- Si(111) whose top-layer Si atoms each carry one H, etch step (*Si)3SiH + H2O(g) + H2O(g) → (*Si)2SiH(OH) + *SiH + H2O(g) (H2O breaking the Si-Si back bond, with a second H2O as the proton's relay), 1.15 nm^2 surface supercell: r2SCAN+rVV10 zero-point correction to the activation barrier (from the adsorbed state) -0.09 eV, zero-point correction to the transition-state energy (relative to the separated reactants) 0.04 eV, zero-point correction to the co-adsorption energy of both molecules before reaction 0.14 eV, zero-point correction to the reaction energy (from the separated reactants to the separated products) 0.02 eV
- amorphous Si$_3$N$_4$ surface with 4.3 F/nm² and 4.3 NH/nm², etch step (*N)2SiF2 + COF2(g) → (*N)SiF3 + *N(COF) (COF2 breaking the Si-N back bond; once the site has reacted with 1 HF), Si center, neighbors before reaction F (1.58 Å), F (1.58 Å), N (1.72 Å) and N (1.74 Å), scission of the 1.72 Å bond, 1.16 nm² cell: r2SCAN+rVV10 (remark: one patch of a glass that a learned potential made; one site of one small amorphous model; the surface is metastable, as it has a lower form) zero-point correction to the activation barrier (from the adsorbed state) -0.01 eV, zero-point correction to the transition-state energy (relative to the separated reactants) 0.02 eV, zero-point correction to the adsorption energy before reaction 0.03 eV
- otherwise clean Si(001)-2×1 with one Ge atom in the nearest top site of the same kind that isn't bonded to the site, reaction H* + H* → H2(g) (recombinative desorption) at the two atoms of one dimer (Si-H and Si-H), periodic surface cell, 2.36 nm²: r2SCAN+rVV10 zero-point correction to the activation barrier -0.10 eV, zero-point correction to the reaction energy (to the separated products) -0.16 eV
- α-cristobalite SiO2(101) with 4.9 F per nm², etch step (*O)SiF3 + COF2(g) → *OCOF + SiF4(g) (COF2 breaking the last Si-O back bond; once the site has reacted with 2 HF), 1.63 nm² cell: r2SCAN+rVV10 zero-point correction to the activation barrier (from the adsorbed state) 0.00 eV, zero-point correction to the transition-state energy (relative to the separated reactants) 0.03 eV, zero-point correction to the adsorption energy before reaction 0.03 eV, zero-point correction to the reaction energy (from the separated reactants to the separated products) 0.00 eV
- otherwise clean Ge(001)-2×1, reaction SiH2* → SiH* + H* (decomposition of an adsorbed fragment; the group's H moves to a surface Ge atom that is bonded to its site) bridging neighbouring atoms of two dimers in one row (Ge and Ge), 2.56 nm² cell: r2SCAN+rVV10 zero-point correction to the activation barrier -0.09 eV, zero-point correction to the reaction energy -0.03 eV
- hydroxylated alpha-Al$_2$O$_3$ (0001) surface with 15.3 bridging OH groups per square nanometre, reaction O-H* + SiMe3(OEt) → O-SiMe3* + EtOH (first ligand exchange), periodic surface cell, 1.37 nm²: r2SCAN+rVV10 zero-point correction to the activation barrier (from the adsorbed state) -0.09 eV, zero-point correction to the transition-state energy (relative to the separated reactants) -0.09 eV, zero-point correction to the adsorption energy before reaction 0.01 eV, zero-point correction to the reaction energy (from the separated reactants to the separated products) -0.04 eV
- amorphous InGaZnO$_4$ with an areal OH density of 6.9 groups/nm², reaction O-SiH3* + H2O → O-SiH2(OH)* + H2 (co-reactant's ligand exchange; following O-H* + SiH3(NiPr2) → O-SiH3* + HNiPr2; the grafted Si is bonded to one O of the surface), periodic surface cell, 1.16 nm²: r2SCAN+rVV10 (remark: one patch of a glass that a learned potential made) zero-point correction to the activation barrier (from the adsorbed state) -0.08 eV, zero-point correction to the transition-state energy (relative to the separated reactants) 0.08 eV, zero-point correction to the adsorption energy before reaction 0.16 eV, zero-point correction to the reaction energy (from the separated reactants to the separated products) -0.11 eV
- H-covered GaN(0001), with one In atom in the nearest like top site that isn't bonded to the site, reaction H* + H* → H2(g) (recombinative desorption) at two neighbouring top atoms (Ga-H and Ga-H), three out of four top-layer atoms carry H, 1.05 nm² simulation cell: r2SCAN+rVV10 zero-point correction to the activation barrier -0.08 eV, zero-point correction to the reaction energy (to the separated products) -0.14 eV
- otherwise H-terminated 4H-SiC(000-1) with bilayer steps, reaction SiH4(g) → SiH3* + H* (dissociative adsorption; SiH3 goes to the C atom and H to the Si atom) at an atom of a step's edge and a top atom bonded to it (bare Si and bare C), periodic surface cell, 2.62 nm²: r2SCAN+rVV10 zero-point correction to the activation barrier (from the adsorbed state) 0.02 eV, zero-point correction to the transition-state energy (relative to the separated reactants) 0.07 eV, zero-point correction to the adsorption energy before reaction 0.05 eV, zero-point correction to the reaction energy (from the separated reactants to the product) 0.11 eV
- bare monoclinic HfO2(001), etch step CF3I(g) → CF3 (on 1 O) + I (on 2 Hf) (CF3I breaking its C-I bond), 1.06 nm² cell: r2SCAN+rVV10 (remark: the surface is metastable, as it has a lower form) zero-point correction to the activation barrier (from the adsorbed state) -0.03 eV, zero-point correction to the transition-state energy (relative to the separated reactants) -0.02 eV, zero-point correction to the adsorption energy before reaction 0.02 eV, zero-point correction to the reaction energy (from the separated reactants to the product) 0.07 eV